DFT results

Formula & Symmetry & System & Theory & Result \\
\hline
tetragonal ordered Mg₀.₂Hg₀.₈Se & I4̄ & - & DFT (PBEsol) & bulk modulus B 50 GPa \\
TaCoRh & C2/m & -0.5% biaxial strain in the (001) plane & PET-OMat-S (machine-learned potential) & atomic volume 14 A^3/atom \\